Formula & Symmetry & Functional & Remark & ΔH_mix relative to Sr3SnO (Pm-3m) and Pb3SnO (Pm-3m) [meV per atom] \\
\hline
Sr2PbSnO & P4/mmm & GGA-PBEsol & doubtful: the cell and its end members may not have kept one structure & -70.36 \\